First-principles data

Calculations on ordered In0.25Ga0.75Sb (Pmm2, #25) with PBE yield a wavenumber of the lowest-lying optical phonon at the Brillouin zone centre (negative if imaginary) of 41.88 cm-1. With PBE, we obtain for LaAuAl (P63/mmc, #194) a wavenumber of the lowest-lying optical phonon at the Brillouin zone centre (negative if imaginary) of 60.22 cm-1. With MACE-MPA-0 (machine-learned potential), we obtain for ordered GaTe0.5S0.5 (P4/mmm, #123) a wavenumber of the lowest-lying optical phonon at the Brillouin zone centre (negative if imaginary) of -103.5 cm-1. With PBEsol, we obtain for ferroelectric orthorhombic hafnium dioxide ((001) in-plane biaxial strain of +2%) a wavenumber of the lowest-lying optical phonon at the Brillouin zone centre (negative if imaginary) of 113.8 cm-1, an average ε_∞ of 5.073 and a n_∞ (orientational average) of 2.252. As measured, unstrained HfO2 (phase not stated) has an electronic permittivity of 4 (from refractive index squared) and a refractive index of 2.08 (at 480 nm). With r2SCAN, we obtain for magnesium germanium nitride (P3m1, #156) a wavenumber of the lowest-lying optical phonon at the Brillouin zone centre (negative if imaginary) of 165.1 cm-1. With PET-OMat-S (machine-learned potential), we obtain for K2AgFeH6 (P4/mmm) a wavenumber of the lowest-lying optical phonon at the Brillouin zone centre (negative if imaginary) of 66.53 cm-1. With PBEsol, we obtain for magnesium tin nitride (R3m, #160) (+3% biaxial strain in (11-20), no Poisson relaxation) a wavenumber of the lowest-lying optical phonon at the Brillouin zone centre (negative if imaginary) of 121.7 cm-1. With MACE-MPA-0 (machine-learned potential), we obtain for FeMg2TaO6 (Fm-3m) a wavenumber of the lowest-lying optical phonon at the Brillouin zone centre (negative if imaginary) of -306.5 cm-1.